DFT results

Magnesium replacing boron (MgB) in hexagonal BN (at the measured lattice, charge 0, spin 1/2, about C1 symmetry, nucleus: B with 3 N at 1.41 to 1.47 Å, 3.97 Å from the atom with the most spin) was studied in HSE06 (remark: in a test radical the isotropic part was over 25% off the all-electron value), where its ¹¹B Fermi contact term A_iso equals 3.31 MHz and its A_dip(¹¹B) (A∥ = A_iso + 2A_dip) equals 2.57 MHz.